{"formula": "Ca3 Mn2 P4", "sg": "C2/m", "xc": "r2SCAN", "enthalpy of formation [eV per atom]": -1.09}
{"formula": "La2 Mg1 S2 Si2", "sg": "R-3m", "xc": "PBEsol", "compression modulus [GPa]": 81}
{"formula": "Fr2GeO3", "sg": "C2/m", "xc": "r2SCAN", "compression modulus [GPa]": 29}
{"formula": "C9 Ge1 Si8", "sg": "Imm2", "xc": "r2SCAN", "modulus of elasticity in shear [GPa]": 198, "E [GPa]": 458}